{"formula": "Ru(0001) (clean surface)", "case": "(cyclopentadienyl)tris(dimethylamido)hafnium adsorbed on a full inhibitor layer of iodoethane (bound by EtI → C2H4* + I* + ½ H2; 2.5 per nm²), A = 1.57 nm² per cell", "xc": "r2SCAN+rVV10", "remark": "not checked against measurements", "adsorption energy of the intact molecule, negative when bound [eV]": -0.94}
{"formula": "amorphous Si3N4 with 4.3 NH2 and 4.3 NH per nm²", "case": "HfCl4 adsorbed on a full inhibitor layer of hexafluoroacetylacetone (enol) (bound by Hhfac + NH2* → C5HO2F6* + NH3; 1.7 per nm²), less one molecule per cell,, 1.16 nm² cell", "xc": "rev-vdW-DF2//r2SCAN+rVV10", "remark": "not checked against measurements; one patch of a glass that a learned potential made; the slab has a lower form", "adsorption energy of the intact molecule, negative when bound [eV]": -1.54}
{"formula": "amorphous SiO2 with 4.1 OH/nm²", "case": "HfCl4 adsorbed on a full inhibitor layer of benzotriazole (bound by benzotriazole + OH* → C6H4N3* + H2O; 2.1 per nm²), A = 1.45 nm² per cell", "xc": "HSE06-D3(BJ)//r2SCAN+rVV10", "remark": "not checked against measurements; one patch of a glass that a learned potential made; the slab has a lower form", "adsorption energy of the intact molecule, negative when bound [eV]": -1.18}
{"formula": "amorphous Ta2O5 with 4.7 OH/nm²", "case": "bis(2,4-dimethylpentadienyl)ruthenium adsorbed, A = 1.27 nm² per cell", "xc": "ωB97M-V//r2SCAN+rVV10", "remark": "not checked against measurements; one patch of a glass that a learned potential made; the slab has a lower form", "adsorption energy of the intact molecule, negative when bound [eV]": -1.49}
{"formula": "amorphous HfO2 with 6.7 OH per nm²", "case": "tetrakis(tert-butoxo)hafnium adsorbed on a full inhibitor layer of (dimethylamino)trimethylsilane (bound by SiMe3(NMe2) + H* → SiC3H9* + C2H7N; 2.5 per nm²), 1.19 nm² cell", "xc": "HSE06-D3(BJ)//r2SCAN+rVV10", "remark": "not checked against measurements; crowded by its periodic images; one patch of a glass that a learned potential made", "adsorption energy of the intact molecule, negative when bound [eV]": -1.09}
{"formula": "TiN(111), with a full layer of O in the places of the next N, and H on one O in three", "case": "MoO2Cl2 adsorbed, 0.93 nm² cell", "xc": "RPBE//r2SCAN+rVV10", "remark": "not checked against measurements; crowded by its periodic images; the adsorbed molecule is an ion", "adsorption energy of the intact molecule, negative when bound [eV]": -0.03}
{"formula": "Si(100)-(2×1), with one Cl on each dimer atom", "case": "HfCl4 adsorbed, 1.18 nm² cell", "xc": "HSE06-D3(BJ)//r2SCAN+rVV10", "remark": "not checked against measurements", "adsorption energy of the intact molecule, negative when bound [eV]": -0.44}
{"formula": "bare W(110)", "case": "HfI4 adsorbed on a full inhibitor layer of trimethoxy(propyl)silane (bound by Si(nPr)(OMe)3 → SiC5H13O2* + CH2O* + ½ H2; 2.0 per nm²), less one molecule per cell,, 1.48 nm² cell", "xc": "rev-vdW-DF2//r2SCAN+rVV10", "remark": "not checked against measurements; its electronic state is in doubt; the reference layer relaxed to a lower form", "adsorption energy of the intact molecule, negative when bound [eV]": -4.09}